First-principles data

When DyNi4Si in Cmmm is calculated with r²SCAN (remark: metallic, and in good metals electrons carry most of the heat), the Pugh's ratio B/G is 2.17, the longitudinal speed of sound is 5.58 km s⁻¹, the vt is 2.98 km s⁻¹, the average sound speed v_avg is 3.33 km s⁻¹, the θ_Debye is 419 K and the κL,min is 1.1 W/mK.
We ran r²SCAN on Y3ScGe2C in Immm, No. 71 and found that its real relative permittivity (n² − k²) at 633 nm is 8.9 and its imaginary part of the relative permittivity at 633 nm is 18.
When Nb10Sn7 in P-31m is calculated with r²SCAN, the average imaginary part of the interband relative permittivity (800–2500 nm) is 42.
When La3Cu2In3 in P-62m is calculated with r²SCAN, the ΔEf is -0.4 eV/atom.